Calculated properties

We ran PBEsol on Ba₂LaO₆Ta (C2/m, no. 12) (at the lattice parameters of LaPb₂TaO₆) and found that its mean nearest-neighbor separation is 2.161 Å and its avg. NN distance at the Ba site (4 neighbors) is 2.702 Å.

We ran PBE+D3(BJ) on MoWS2Se2 (P-6m2) (+1.5% biaxial strain in the (0001) plane, other dimensions held) and found that its mean nearest-neighbor separation is 2.478 Å, its d_min(Mo–first shell) is 2.524 Å and its longest Mo–X distance (X = first-shell neighbor) is 2.524 Å.

When GeMg₂O₆Ti (Cc, no. 9) (at the lattice parameters of Mg₂GeSiO₆) is calculated with r2SCAN, the mean nearest-neighbor separation is 1.795 Å and the avg. NN distance at the Ti site (4 neighbors) is 1.800 Å.

When a freestanding sheet of ClOV (strained -1.2% along both in-plane axes) is calculated with PBEsol, the mean nearest-neighbor separation is 2.067 Å, the z_max − z_min of the atomic positions is 5.052 Å, the d_min(Cl–first shell) is 2.332 Å and the longest Cl–X distance (X = first-shell neighbor) is 2.332 Å.

When wurtzite Si₀.₅Ge₀.₅ (P6₃mc, no. 186) (under uniaxial strain of +2.4% in the [112̄0] direction, other dimensions fixed) is calculated with PBEsol, the mean nearest-neighbor separation is 2.404 Å, the d_min(Si–first shell) is 2.404 Å and the longest Si–X distance (X = first-shell neighbor) is 2.421 Å.

When a freestanding sheet of FeS (+1.5% in-plane uniaxial strain perpendicular to the shortest lattice vector) is calculated with PBEsol, the mean nearest-neighbor separation is 2.151 Å, the z_max − z_min of the atomic positions is 2.432 Å, the d_min(S–first shell) is 2.151 Å, the longest S–X distance (X = first-shell neighbor) is 2.163 Å and the in-plane lateral strain is -0.995 %.

We ran PBE on Au₂Cu₂In₃Sn (Pmm2, no. 25) ((001)-plane biaxial strain: +1%, cell clamped out of plane) and found that its mean nearest-neighbor separation is 2.755 Å, its d_min(Cu–first shell) is 2.583 Å and its longest Cu–X distance (X = first-shell neighbor) is 2.916 Å.

When CuAu-type CuInS₂ (under uniaxial strain of +2% in the [100] direction, other dimensions fixed) is calculated with PBEsol, the mean nearest-neighbor separation is 2.351 Å, the d_min(Cu–first shell) is 2.299 Å and the longest Cu–X distance (X = first-shell neighbor) is 2.309 Å.